Within r²SCAN, In1 N1 Y2 in P63/mmc, #194 is found to have a calculated E_g of 0.00 eV.
Within HSE, Ca1 Mg2 O6 W1 in R3, #146 (remark: doubtful) is found to have a conduction-band effective mass of 2.70 m_0.
Within HSE, ScCoC2 in Amm2 (on the lattice of YCoC2) is found to have a density of states within about 0.2 eV of the Fermi energy of 0.224 states/eV per atom and an average band velocity magnitude at E_F of 4.389 10⁵ m/s.
Within GGA-PBEsol, Al3 Cu2 Ir1 in P-3m1, #164 is found to have a volume per atom of 13.1 Å³/atom.